Calculated properties

r2SCAN run on Co2Si on a Ge (110) substrate finished: interface energy per unit area = 1.45 J/m^2
r2SCAN run on Sm on an InAs (110) substrate finished: interface energy per unit area = -2.43 J/m^2
r2SCAN run on Ru on CdSe(10-10) finished: interface energy per unit area = 1.53 J/m^2
r2SCAN run on HfB2 on InAs(001) finished: interface energy per unit area = 1.66 J/m^2
r2SCAN run on ZrSi2 on an AlGaSb2 (001) substrate finished: interface energy per unit area = 0.438 J/m^2
r2SCAN run on ZrC on GaSb(110) finished: interface energy per unit area = 0.379 J/m^2
r2SCAN run on Ti5Si3 on GaAs(001) finished: interface energy per unit area = 0.533 J/m^2
r2SCAN run on RhSi on a BAs (001) substrate finished: interface energy per unit area = 1.26 J/m^2